DFT results

the (100) surface of monoclinic (P21/c) HfO2, with water at a chemical potential of -1.5 eV from a free molecule's energy at 0 K, lowest termination found by r²SCAN+rVV10 (remark: not checked against measurements) => water coverage 7.4 H2O per nm²
interstitial N at the (211) twin boundary in θ-CuAl2, 1 solute atom per 0.74 nm² by RPBE (remark: not checked against measurements) => segregation energy of the most favorable segregation site, with respect to an interstitial site in bulk CuAl2 (negative for binding) -0.24 eV